## lithium metagallate (LiGaO2) in I41/amd, (100) facet
r²SCAN+rVV10 results
γ_surf: 1.03 J/m^2

## Ni3CuTe8 in P-3m1
DFT-LDA results
calculated density: 8.12 g cm⁻³
decomposition energy (negative if stable): 6 meV per atom
density of states at the Fermi level: 0.53 per eV per atom

## CaO2 in C2/c
r²SCAN, harmonic results
lowest Γ-point optical phonon frequency (r2SCAN, negative if imaginary): 159 1/cm
maximum Γ-point phonon frequency ω_max (r²SCAN, no non-analytic term correction): 892 1/cm
r2SCAN minimum phonon frequency ω_min over cell-doubling modes (< 0 if imaginary): 96 1/cm
wavenumber of the largest imaginary mode at the r²SCAN level (written as negative, 0 if absent): 0 1/cm
maximum phonon frequency (r2SCAN): 892 1/cm
r2SCAN phonon frequency averaged over all modes: 335 1/cm

## Ca2Tl2Te3 in R-3m
r²SCAN+rVV10 results
calculated density: 6.17 g cm⁻³
decomposition energy (negative if stable): 26 meV per atom
E_coh per atom: 3.60 eV atom⁻¹

## beta-beryllium monoxide, Ne interstitial
the study of a defect (r²SCAN, against HSE06's band edges) results
defect formation energy at mid-gap under the most favorable growth conditions: 5.30 eV
formation energy of the interstitial with the Fermi level at midgap, referenced to the pure element: 5.30 eV

## Mo3Se4 in R-3
r²SCAN+rVV10 results
Wulff shape elongation: 1
degree of flatness of the equilibrium particle shape: 1.03
Wulff-averaged surface energy: 0.52 J/m^2
formation energy ΔE_f for a 5 nm crystallite: -0.497 eV atom⁻¹
particle sphericity from the Wulff construction: 0.88

## Sn4KCs3P4 in P63mc
HSE06 hybrid DFT results
calculated band gap: 1.10 eV

## Nb3Te2I6 in P3m1
r²SCAN+D4 results
elastic shear modulus: 14 GPa
elastic modulus: 36 GPa

## Ta5CuBiAg5Cs12Te24 in F222
r2SCAN meta-GGA results
elastic shear modulus: 6 GPa
elastic modulus: 14 GPa

## WMn3CsSi8O24 in P2
r2SCAN meta-GGA results
remark: the magnetic order is undecided
net magnetization: 0.11 μB per atom

## K2Y4C6Te5 in P-3m1
a learned potential, on slabs that it relaxed and DFT didn't results
Wulff-averaged surface energy from slabs optimized by a machine learning interatomic potential without DFT relaxation: 0.62 J/m^2
area fraction of the dominant facet family in the Wulff shape (MLIP-relaxed slabs, no DFT relaxation): 58 %
equilibrium crystal shape (ECS) flatness (slabs relaxed by ML potential, not DFT): 2.8
elongation of the Wulff construction from slabs optimized with a machine learning interatomic potential but not with DFT: 1
equilibrium morphology sphericity (slabs optimised by ML potential, not by DFT): 0.74

## Sb2O5 in P21/c
HSE06 hybrid DFT results
calculated E_g (direct): 2.72 eV
calculated band gap with SOC: 2.72 eV
calculated density: 6.22 g cm⁻³
decomposition energy (negative if stable): -101 meV per atom
experiment: Sb2O5 (C2/c): density 6.7 g/cm³; Sb2O5 (phase not stated): band gap 3.0 eV (anodic passive film on the metal)

## ZnPd2Mn in I4/mmm
r2SCAN meta-GGA results
net magnetization: 0.00 μB per atom

## Nd2Mn2O7 in Fd-3m, (111) surface
r2SCAN meta-GGA results
remark: may be polar
γ_surf: 1.13 J/m^2

## Cu2NaSbSe4 in I-42m
HSE06 hybrid DFT results
net magnetization: 0.00 μB per atom

## NaTi2(PO4)3 in R-3c
r2SCAN meta-GGA results
mean atomic volume: 12.7 Å3/atom